NaPPtS4 (No. 140) by HSE12 => calculated band gap 3.07 eV
SiSn (No. 187), +1.6% biaxial strain in the (0001) plane by GFN1-xTB (tight binding) => average volume per atom 27.7 Å^3/atom
Au5Pd (No. 155) by r2SCAN => lowest zone-center optical phonon frequency (negative if imaginary) 39.50 cm⁻¹
NiTi2 (No. 139), +2.4% biaxial strain in the (001) plane, other dimensions held by EAM (force field) (remark: without LO-TO splitting) => highest-frequency Γ mode without LO–TO splitting 250 cm⁻¹
PtCo3 (Pm-3m) by PET-OMat-S (machine-learned potential) => bulk modulus 118 GPa
Ge4ScZr (No. 216) by r²SCAN-L => average volume per atom 18.8 Å^3/atom
BCFe2 (No. 38) by r²SCAN+rVV10 => formation energy from the elements 0.15 eV atom⁻¹
HgMg2Se5Zn2 (No. 119), at 1.5 GPa by r2SCAN => lowest zone-center optical phonon frequency (negative if imaginary) 23.54 cm⁻¹, average electronic part of the relative permittivity 6.028, direction-averaged n(0) 2.455
HfZrS3Te (P3m1) by rVV10 => average volume per atom 25.1 Å^3/atom
Cd3MgSe2Te2 (No. 156), at 8 GPa by PBEsol (remark: without LO-TO splitting) => highest-frequency Γ mode without LO–TO splitting 329 cm⁻¹
InBiO4 (Cmmm) by LDA => formation energy from the elements -1.41 eV atom⁻¹
CaHSbZn (No. 166) by PET-MAD-S 1.6 (machine-learned potential) => lowest zone-center optical phonon frequency (negative if imaginary) 62.28 cm⁻¹
LaSc4 (No. 139), +2.4% uniaxial strain along [001] by SevenNet-l3i5 (machine-learned potential) => strain energy 2.232 meV atom⁻¹, longitudinal stress in uniaxial tension (+) or compression (−) 1.162 GPa
AsBaHHg (No. 129) by PET-MAD-S 1.6 (machine-learned potential) (remark: without LO-TO splitting) => highest-frequency Γ mode without LO–TO splitting 741 cm⁻¹
BaIrF6 (R-3m), +0.75% biaxial strain in the (11-20) plane by r2SCAN (remark: doubtful: the cells may be in different spin or electronic states, so their differences needn't come from the stated change) => lowest zone-center optical phonon frequency (negative if imaginary) -350.4 cm⁻¹
Ac4Cl4S3Se (No. 215) by PBEsol => transverse elastic wave velocity in the polycrystal 1.947 km s⁻¹, θ_D from the mean sound velocity 212.6 K